## Si(100)-(2×1), with one NH2 and one H on each dimer, and every NH2 on the same side of the row, recoil ejection of H from the surface, primary knock-on atom H in the topmost position, 1 H–N bond to the slab, directed along the normal toward vacuum, 1.18 nm² cell, 0 K
r2SCAN molecular dynamics results
remark: this method missed its lab check on differences between elements' cohesive energies; from the kinematics of one elastic head-on hit from behind, so not a sputtering threshold
minimum He ion energy needed to transfer the threshold recoil energy: 8.25 eV
minimum Ne ion energy needed to transfer the threshold recoil energy: 29.3 eV
minimum Ar ion energy needed to transfer the threshold recoil energy: 55.2 eV
minimum Kr ion energy needed to transfer the threshold recoil energy: 113 eV
minimum Xe ion energy needed to transfer the threshold recoil energy: 175 eV
threshold electron energy for knock-on ejection: 2.43 keV